Within PBEsol, RuSi2 (Fm-3m, No. 225) is found to have a V/N of 14.9 Å³ per atom.
a (001)-oriented body-centered cubic K surface (13.0 Å slab) was studied in r2SCAN, where its N(E) within ~0.2 eV of EF equals 0.762 states/eV per atom.
Within PBE+rVV10L, a sheet of WMoS2Se2 (Pm) (1 layer) is found to have a conduction band minimum below the vacuum level of 3.90 eV.
The (110) surface of NbZrCN (P4/mmm) (6.7 Å film) was studied in r2SCAN, where its N(E) within ~0.2 eV of EF equals 0.414 states/eV per atom.
A Sb dopant on a Ge site (site 1 of 5) in ordered Si1.75Ge1.25N4 (P1, No. 1) (1 in every 5 substituted) was studied in r2SCAN, where its total spin magnetic moment of the cell equals 1 μ_B and its maximum local spin moment equals 0.224 μ_B.
Within MS2, the (100) surface of AuCu (Pmmn) (8.4 Å film) is found to have an electron work function of 4.81 eV.
a (11-20)-oriented PtAu surface (P-6m2, No. 187) (9.7 Å slab) was studied in PBE, where its electron work function equals 5.12 eV.
The (001) surface of reidite (ZrSiO4) (I41/a) (10.5 Å film) was studied in LDA (remark: doubtful: it includes the strain energy of another functional's geometry), where its surface energy per unit area equals 1.38 J/m2.
Within PBE, ordered Sr2Hf0.5Zr0.5SnO6 (I4/m, No. 87) is found to have a formation energy referenced to the P4/m phases of Sr2HfSnO6 and Sr2ZrSnO6 of 0.181 meV per atom.
ordered Hf0.5Zr0.5SnSe4 (C2, No. 5) was studied in HSE06, where its calculated band gap equals 1.67 eV.
The (100) surface of TiVSi2 (Immm) (5.1 Å film) was studied in PBE, where its electron work function equals 4.08 eV.
Within PBEsol+D3(BJ), Cs3Mg3Br5Cl4 (P-1) is found to have a CBM effective mass of 0.40 m0.
Within optB88-vdW, a (100)-oriented Zr2Ga surface (I4/mcm, No. 140) (13.2 Å slab) (remark: doubtful: it includes the strain energy of another functional's geometry) is found to have a surface energy per unit area of 2.20 J/m2.
Within PBEsol, the (101) surface of L10 FePt (P4/mmm) (4.4 Å film) is found to have a N(E) within ~0.2 eV of EF of 0.987 states/eV per atom, a spin polarisation near the Fermi level of -61.02 % and a maximum local spin moment of 3.124 μ_B.
Within AM05, neutral antisite Se on the Pb sublattice (site 1 of 3) in ordered PbSe0.8Te0.2 (C2/m, No. 12) (pure-element reservoirs, 30-atom supercell) is found to have an E_form of 1.98 eV.
A Cl dopant on an O site (site 3 of 4) in K6Si2O7 (P2_1/c, No. 14) (1 in every 14 substituted) was studied in r2SCAN+D3(BJ) (remark: doubtful: it includes the strain energy of another functional's geometry), where its ΔE_sub equals 4.07 eV.
Within PBEsol, Ta3TiGe2Si6 (C2, No. 5) (remark: doubtful: it includes the strain energy of another functional's geometry) is found to have a formation energy referenced to the C2 phases of Ti2GeSi3 and Ta2GeSi3 of -8.585 meV per atom.
Experiment gives ZnSe (cubic, F-43m) an electron affinity of 4.09 eV. a (10-10)-oriented 4H-ZnSe surface (6.9 Å slab) was studied in LDA, where its conduction band minimum below the vacuum level equals 4.39 eV.
Within PBEsol, a Fe dopant on a Mn site in wolframite-type MnMoO4 (P2/c, No. 13) (1 in every 4 substituted) (remark: not the ground state) is found to have a total spin magnetic moment of the cell of 18.97 μ_B and a maximum local spin moment of 3.696 μ_B.
Within PBE, InGaAsBi (R3m, No. 160) is found to have a bulk modulus B of 42 GPa.
Within vdW-DF-C09, a (11-20)-oriented δ-WN surface (P-6m2, No. 187) (7.1 Å slab) (remark: doubtful: it includes the strain energy of another functional's geometry) is found to have a surface energy per unit area of 2.58 J/m2.
Within PBE, a (100)-oriented ordered ZnS0.4Se0.6 surface (I-4m2, No. 119) (6.0 Å slab) is found to have a conduction band minimum below the vacuum level of 3.76 eV.
RuSi (P-6m2, No. 187) was studied in PBEsol, where its V/N equals 13.1 Å³ per atom.
A Se dopant on an As site (next to 4 In) in In3Ga3P4As2 (P3m1, No. 156) (1 in every 6 substituted) was studied in SevenNet-l3i5 (machine-learned potential), where its ΔE_sub equals -0.60 eV.
Within LDA, MnP-type NiGe is found to have a N(E) within ~0.4 eV of EF of 0.299 states/eV per atom.
ordered Si0.5Sn0.5 (P1, No. 1) was studied in r2SCAN, where its N(E) within ~0.4 eV of EF equals 0.067 states/eV per atom.
The (101) surface of TeO2 (P43212) (8.1 Å film) was studied in HSE06, where its IP equals 6.82 eV.
Within RPBE, TiAlGa2O6 (R3) (remark: doubtful) is found to have a N(E) within ~0.4 eV of EF of 0.317 states/eV per atom and a spin polarisation near the Fermi level of 96.13 %.
Within LDA, a 2D sheet of ZrSSe (P3m1, No. 156) (thickness of 3 layers) is found to have an energy of cleavage of 0.26 J/m2.
A neutral Al vacancy in ZnGaAlO4 (Imma) (28-atom cell) was studied in PBEsol, where its total spin magnetic moment of the cell equals 3.002 μ_B and its maximum local spin moment equals 0.376 μ_B.
A Zn dopant on an Al site (next to 9 Al and 5 Ru) in Ru2Al3 (I4/mmm, No. 139) (1 in every 15 substituted) was studied in LDA, where its N(E) within ~0.4 eV of EF equals 0.364 states/eV per atom.
An In dopant on a Mo site in a sheet of ordered W0.5Mo0.5S2 (with 25% indium and +1% equibiaxial strain in the sheet plane) was studied in PBE, where its IP equals 5.48 eV.